Calculated properties

## OsW₄Te₁₁O₄₈ (space group P1̄)
r2SCANh results
mean atomic volume: 11.7 Å³/atom

## Mg2V2O7 (space group P-1)
a fit to the RPA's screening (on r2SCAN's bands) results
screening wavenumber: 1.35 Å⁻¹

## U₂Co₃Be (space group P6₃/mmc), (112̄2) surface plane, spin polarisation off
DFT-PBEsol results
E_surf: 2.56 J/m2

## ZrCuSb₂ (space group Pmmn)
DFT-r2SCAN results
calculated bandgap energy: 0.00 eV

## Cs8Fe8SnSi15O48 (space group P1)
r2SCAN+U results
E_form: -2.61 eV/atom

## FeAlSi₄O₁₁ (space group P1)
r2SCAN+U results
density: 2.68 g cm⁻³
E_hull (compound itself excluded from the hull): 57 meV per atom

## NaTaSe₂ (space group R3m)
r2SCAN+rVV10 results
mean atomic volume: 19.9 Å³/atom

## Y₂Si₃ (space group Cmcm)
DFT-r2SCAN results
magnetization M: 0.00 μB per atom